According to the study of doping limits (r²SCAN, against HSE06's band edges), AgO in P21/c has a lowest Fermi level attainable by p-type doping, referenced to the VBM of -0.21 eV.
According to the study of doping limits (r²SCAN+rVV10, against HSE06's band edges), Cu$_2$HgGeTe$_2$S$_2$ in C2 has a lowest Fermi level attainable by p-type doping, referenced to the VBM of -0.14 eV and an n-type doping limit below the CBM of 0.34 eV.